r2SCAN+rVV10 predicts that S on Se's site in free-standing monolayer 1T-ZrSe2 (remark: a lower bound, as the guest's own compounds aren't counted; not checked against measurements) has a neutral-state formation energy at Zr-rich chemical potentials, with alpha-phase sulfur as the S source of -2.60 eV and a neutral-state formation energy at Se-rich chemical potentials, with alpha-phase sulfur as the S source of -0.36 eV.